According to r²SCAN+rVV10, the reaction O-H* + MoO2Cl2 → O-MoO2Cl* + HCl at a full inhibitor layer of aniline (bound by aniline + OH* → C6H6N* + H2O; 2.3 per nm²) on monoclinic ZrO2(-111), hydroxylated (4.5 bridging OH per nm²) (A = 1.33 nm² per cell) (remark: not checked against measurements; from a constrained structure, not a true saddle; the products lie above the transition state) has a transition-state level, with the zero of energy at the separated reactants of -0.55 eV and a change in transition-state energy on inhibition, inhibited minus uninhibited, most favourable site on each surface of 1.62 eV. According to r²SCAN+rVV10, the reaction [C4H9O3P]H* + HfI4 → [C4H9O3P]HfI3* + HI at a full inhibitor layer of butylphosphonic acid (bound by BuPO3H2 + OH* → PC4H10O3* + H2O; 3.4 per nm²), less one molecule per cell, on amorphous SiO2 with 4.1 OH/nm² (A = 1.45 nm² per cell) (remark: not checked against measurements; from a constrained structure, not a true saddle; one patch of a glass that a learned potential made; the products lie above the transition state; the slab has a lower form) has a transition-state level, with the zero of energy at the separated reactants of -1.69 eV. According to optB88-vdW//r²SCAN+rVV10, the reaction Ru(acac)2(CO)2 → Ru(acac)(CO)2* + acac* (Ru(acac)2(CO)2 = bis(acetylacetonato)dicarbonylruthenium) at a full inhibitor layer of (dimethylamino)trimethylsilane (bound by SiMe3(NMe2) → SiC5H14N* + ½ H2; 1.9 per nm²) on clean Ru(0001) (A = 1.57 nm² per cell) (remark: not checked against measurements; from a constrained structure, not a true saddle; the inhibitors move aside, over an unknown barrier) has a transition-state level, with the zero of energy at the separated reactants of 0.13 eV, an ETS − EIS, with the adsorbed state as initial state (IS) of 1.20 eV and a change in transition-state energy on inhibition, inhibited minus uninhibited, most favourable site on each surface of 2.74 eV. According to r²SCAN+rVV10, the reaction Ru(tmm)(CO)3 → C7H5O3Ru* + H* (by C-H scission; Ru(tmm)(CO)3 = tricarbonyl(trimethylenemethane)ruthenium) at a full inhibitor layer of aniline (bound by aniline → C6H6N* + ½ H2; 2.6 per nm²) on bare Mo(110) (1.54 nm² cell) (remark: not checked against measurements; the inhibitors move aside, over an unknown barrier) has a transition-state level, with the zero of energy at the separated reactants of 2.15 eV, an ETS − EIS, with the adsorbed state as initial state (IS) of 2.69 eV, a change in transition-state energy on inhibition, inhibited minus uninhibited, most favourable site on each surface of 7.34 eV and a reaction energy from the separated reactants to the adsorbed products of 1.05 eV. At the ωB97M-V//r²SCAN+rVV10 level, the reaction [C2H3O2]* + Ru(EtCp)(dmpd) → dmpd* + [C2H3O2]Ru(EtCp) (Ru(EtCp)(dmpd) = (2,4-dimethylpentadienyl)(ethylcyclopentadienyl)ruthenium) at a full inhibitor layer of acetic acid (bound by AcOH + NH2* → C2H3O2* + NH3; 4.3 per nm²) on amorphous Si3N4 with 4.3 NH2 and 4.3 NH per nm² (1.16 nm² cell) (remark: not checked against measurements; from a constrained structure, not a true saddle; its edge-sharing tetrahedra may be unusually reactive; one patch of a glass that a learned potential made; the slab has a lower form) shows a transition-state level, with the zero of energy at the separated reactants of 4.42 eV and an ETS − EIS, with the adsorbed state as initial state (IS) of 5.52 eV. According to rev-vdW-DF2//r²SCAN+rVV10, the reaction HfCp(NMe2)3 → C11H22HfN3* + H* (by C-H scission; HfCp(NMe2)3 = (cyclopentadienyl)tris(dimethylamido)hafnium) at a full inhibitor layer of trimethoxy(phenyl)silane (bound by SiPh(OMe)3 → SiC9H13O3* + ½ H2; 1.3 per nm²) on bare W(110) (1.48 nm² cell) (remark: not checked against measurements) has a transition-state level, with the zero of energy at the separated reactants of -0.11 eV, an ETS − EIS, with the adsorbed state as initial state (IS) of 0.93 eV and a change in transition-state energy on inhibition, inhibited minus uninhibited, most favourable site on each surface of 2.56 eV. At the PBE0-D3(BJ) on r²SCAN+rVV10 geometries level, the reaction Si-O + HF → Si-F + H-O of one molecule with one Si-O bond in organosilicate glass (SiCOH) with one methyl group to each Si (modelled as Si22C22O33H66) (at one 1.63 Å bond picked for a low transition state, with the attacked Si bonded to 3 O and 1 C, and the leaving O to 2 Si at an angle of 132° to the bond) (remark: barely checked against measurements; the glass is a bond-switching model; probably about 0.2 eV too low, to judge by coupled cluster on molecules; the highest of 2 saddles; a higher saddle may lie on the way) shows a transition-state energy relative to the gas-phase molecule and pristine glass of 0.70 eV and a transition-state energy above the molecule's lowest state beside the bond of 1.18 eV. According to r²SCAN+rVV10, the reaction Hf-O + H2O → Hf-OH + H-O of one molecule with one Hf-O bond in amorphous-phase Hf2Si2O5N2 (for one 1.96 Å Hf–O bond selected for low product energy, attacked Hf coordinated by 6 O, leaving O by 2 Hf, Hf–O–Hf angle 147°) (remark: barely checked against measurements; a learned potential made the glass; other bonds change too; probably about 0.2 eV too low, to judge by coupled cluster on molecules; the search is unsure in glasses with a metal; the attacked bond doesn't fully break) has a transition-state energy relative to the gas-phase molecule and pristine glass of -0.74 eV and a transition-state energy above the molecule's lowest state beside the bond of 1.09 eV. At the r²SCAN+rVV10 level, the reaction O-H* + MoO2Cl2 → O-MoO2Cl* + HCl at a full inhibitor layer of 1-octanethiol (bound by OctSH + OH* → C8H17S* + H2O; 4.5 per nm²) on amorphous Al2O3 with 7.2 OH/nm² (A = 1.11 nm² per cell) (remark: not checked against measurements; an unconfirmed saddle; one patch of a glass that a learned potential made; the slab has a lower form) shows a transition-state level, with the zero of energy at the separated reactants of 1.25 eV and an ETS − EIS, with the adsorbed state as initial state (IS) of 1.66 eV. At the r²SCAN on r²SCAN+rVV10 geometries level, the reaction Si-O + HBr → Si-Br + H-O of one molecule with one Si-O bond in phosphosilicate glass with one P to eight Si (modelled as Si32P4O74) (at one 1.61 Å bond picked as typical, with the attacked Si bonded to 4 O, and the leaving O to 2 Si at an angle of 162° to the bond) (remark: barely checked against measurements; the glass is a bond-switching model; probably about 0.2 eV too low, to judge by coupled cluster on molecules; the attacked bond doesn't fully break) shows a transition-state energy relative to the gas-phase molecule and pristine glass of 2.08 eV and a transition-state energy above the molecule's lowest state beside the bond of 2.14 eV. At the PBE0-D3(BJ) on r²SCAN+rVV10 geometries level, the reaction Si-N + H2O → Si-OH + H-N of one molecule with one Si-N bond in a-SiOCN (11 at.% H, Si40O40N18C10H14 supercell) (one reaction site chosen for a low transition state: 1.73 Å bond, attacked Si with 2 O, 1 N and 1 C nearest neighbors, leaving N 3-fold coordinated by Si at 107° and 135° to the bond) (remark: barely checked against measurements; the glass is a bond-switching model; probably about 0.2 eV too low, to judge by coupled cluster on molecules; the attacked bond doesn't fully break) shows a transition-state energy relative to the gas-phase molecule and pristine glass of 0.45 eV and a transition-state energy above the molecule's lowest state beside the bond of 0.91 eV. At the r²SCAN+rVV10 level, the reaction O-H* + Ru(tmm)(CO)3 → O-Ru(CO)3(tmm·H)* (Ru(tmm)(CO)3 = tricarbonyl(trimethylenemethane)ruthenium) at a full inhibitor layer of (dimethylamino)trimethylsilane (bound by SiMe3(NMe2) + H* → SiC3H9* + C2H7N; 2.5 per nm²), less one molecule per cell, on disordered RuO2/Ru(0001) with 3.8 OH nm⁻², a stand-in for ruthenium's native oxide (A = 1.57 nm² per cell) (remark: not checked against measurements; one patch of a glass that a learned potential made; other bonds change too) shows a transition-state level, with the zero of energy at the separated reactants of 0.57 eV, an ETS − EIS, with the adsorbed state as initial state (IS) of 1.28 eV, a change in transition-state energy on inhibition, inhibited minus uninhibited, most favourable site on each surface of 0.66 eV and a reaction energy from the separated reactants to the adsorbed products of -0.31 eV. According to r²SCAN+rVV10, the reaction HfCp(NMe2)3 → C11H22HfN3* + H* (by C-H scission; HfCp(NMe2)3 = (cyclopentadienyl)tris(dimethylamido)hafnium) at a full inhibitor layer of pyrrole (bound by pyrrole → C4H4N* + ½ H2; 4.0 per nm²), less one molecule per cell, on clean Cu(111) (A = 1.48 nm² per cell) (remark: not checked against measurements) has a transition-state level, with the zero of energy at the separated reactants of -0.43 eV, an ETS − EIS, with the adsorbed state as initial state (IS) of 0.74 eV and a change in transition-state energy on inhibition, inhibited minus uninhibited, most favourable site on each surface of 0.21 eV. According to r²SCAN on r²SCAN+rVV10 geometries, the reaction Si-O + H2S → Si-SH + H-O of one molecule with one Si-O bond in OSG network (SiCOH) of composition Si27C18O45H54 with 1.5 silicon atoms per CH3 group (on average for 3 bonds taken as representative) (remark: barely checked against measurements; the glass is a bond-switching model; probably about 0.2 eV too low, to judge by coupled cluster on molecules) has a transition-state energy relative to the gas-phase molecule and pristine glass of 2.20 eV and a transition-state energy above the molecule's lowest state beside the bond of 2.18 eV. At the HSE06-D3(BJ)//r²SCAN+rVV10 level, the reaction O-H* + Hf(NMe2)4 → O-Hf(NMe2)3* + HNMe2 (Hf(NMe2)4 = tetrakis(dimethylamido)hafnium) at a full inhibitor layer of methoxytrimethylsilane (bound by SiMe3(OMe) + H* → SiC3H9* + CH4O; 2.5 per nm²) on amorphous HfO2 with 6.7 OH per nm² (1.19 nm² cell) (remark: not checked against measurements; a surface atom is drawn up, over an unknown barrier; one patch of a glass that a learned potential made; the top may be a constrained point on the way into the layer) shows a transition-state level, with the zero of energy at the separated reactants of 0.68 eV, an ETS − EIS, with the adsorbed state as initial state (IS) of 1.70 eV and a change in transition-state energy on inhibition, inhibited minus uninhibited, most favourable site on each surface of 2.73 eV. According to r²SCAN+rVV10, the reaction [C4H9S]* + Hf(NMe2)4 → NMe2* + [C4H9S]Hf(NMe2)3 (Hf(NMe2)4 = tetrakis(dimethylamido)hafnium) at a full inhibitor layer of butanethiol (bound by BuSH + OH* → C4H9S* + H2O; 5.2 per nm²) on amorphous InGaZnO4 with 6.9 OH/nm² (A = 1.16 nm² per cell) (remark: not checked against measurements; a higher saddle may lie on the way; from a constrained structure, not a true saddle; one patch of a glass that a learned potential made; the slab has a lower form) has a transition-state level, with the zero of energy at the separated reactants of 1.55 eV and an ETS − EIS, with the adsorbed state as initial state (IS) of 2.27 eV.